Computed values

Formula  Case  Method  Remark  Log10 of the net rate per site in s⁻¹, ignoring competing reactions (150 °C)  Log10 of the net rate per site in s⁻¹, ignoring competing reactions (250 °C)  Log10 of the net rate per site in s⁻¹, ignoring competing reactions (350 °C)  Log10 of the net rate per site in s⁻¹, ignoring competing reactions (450 °C)
SiO$_{2}$ (amorphous, 4.1 surface F per nm²)  reaction HfCl4 → HfCl3* + Cl* (opening one of the surface's Si-O bonds), 1.45 nm² slab cell, gas phase at 10 Pa  transition-state theory on HSE06-D3(BJ)//r2SCAN+rVV10  r2SCAN+rVV10 missed its lab check on sticking probabilities; one patch of a glass that a learned potential made; the product can fall back, so it assumes a further step that takes 1 s; the slab has a lower form; with estimated vibrations  -7.5  -6.9  -7.8  -8.6
amorphous Si$_{3}$N$_{4}$ surface with 4.3 NH$_{2}$ nm⁻² and 4.3 NH nm⁻²  reaction SiH2I2 → SiH2I* + I*, 1.16 nm² slab cell, gas phase at 10 Pa  transition-state theory on HSE06-D3(BJ)//r2SCAN+rVV10  r2SCAN+rVV10 missed its lab check on sticking probabilities; its edge-sharing tetrahedra may be unusually reactive; one patch of a glass that a learned potential made; the adsorbed molecule has a nearly broken bond; the product can fall back, so it assumes a further step that takes 1 s; the slab has a lower form; with estimated vibrations  -0.4  -2.1  -4.2  -5.7